- tetragonal CuAsN2(110) slab (I-42d, tetragonal), slab thickness = 9.6 Å: HSE06 hybrid DFT ionization potential (IP) 5.82 eV
- rhombohedral CoF3(10-10) slab (R-3c, rhombohedral), slab thickness = 4.4 Å: DFT (PBE) (remark: not the ground state) largest on-site spin moment 2.931 Bohr magnetons
- Re2B (I4/mcm), Fe substituting for Re, 1 in 16: PET-OMat-S (machine-learned potential) substitution energy -0.06 eV
- orthorhombic MnP(001) slab (Pnma, orthorhombic), slab thickness = 5.9 Å: SevenNet-l3i5 (machine-learned potential) γ_surf 1.61 J/m2
- rhombohedral GeTiO3 (R-3, rhombohedral), two-dimensional structure, 2-layer stack: rVV10 cleavage energy 0.31 J/m2
- hexagonal VMnC2(11-20) slab (P-6m2, hexagonal), slab thickness = 6.7 Å: DFT (PBEsol) (remark: doubtful) γ_surf 3.37 J/m2
- alpha-PbO2-type GeO2, v(O)[0], 24-site supercell: DFT (PBEsol) avg. 1NN radial relaxation around the defect (+ outward, − inward) -0.058 Å, maximum host-atom displacement 0.385 Å
- trigonal NbMoS2Se2 (P3m1, trigonal), v(S)[0] (next to 3 Mo), pure-element reservoirs, 24-atom supercell: PET-OMat-S (machine-learned potential) (remark: doubtful: it includes the strain energy of another functional's geometry) defect formation enthalpy ΔHf 3.12 eV
- tetragonal Co2IrTa (P4/mmm, tetragonal), Ti(Ta), Ti doping level: 25%: r2SCAN meta-GGA density of states within about 0.4 eV of the Fermi energy 0.744 states/eV per atom
- B20 MnSi(001) slab, slab thickness = 4.5 Å: DFT-LDA vacuum work function 4.43 eV
- orthorhombic Ni2Co3Ru (Pmmm, orthorhombic): DFT-LDA density of states within about 0.2 eV of the Fermi energy 1.393 states/eV per atom, spin polarization near the Fermi level -24.16 %, largest on-site spin moment 1.591 Bohr magnetons
- orthorhombic ordered W0.5Mo0.5O3 (Pmc2_1, orthorhombic), two-dimensional structure, 2-layer stack: DFT-LDA (remark: doubtful) ionization potential (IP) 9.11 eV
- monoclinic Sn2TeSSe2 (P2/m, monoclinic): PET-OMat-S+D3(BJ) (machine-learned potential) mean atomic volume 26.1 Å3/atom
- iridarsenite (IrAs2), (010) face, slab thickness = 6.1 Å: r2SCAN meta-GGA avg. NN distance rNN 2.410 Å, film thickness (nucleus to nucleus) 4.697 Å, shortest interatomic distance 2.359 Å
- monoclinic PdAsP (Cc, monoclinic): WC (remark: doubtful: it includes the strain energy of another functional's geometry) enthalpy of mixing ΔH_mix from the C2/c end members PdAs2 and PdP2 20.48 meV atom⁻¹
- monoclinic HfO2(010) slab (P2_1/c, monoclinic), slab thickness = 10.4 Å: revPBE EA 1.14 eV [measured: HfO2 (phase not stated): electron affinity 2.7 eV]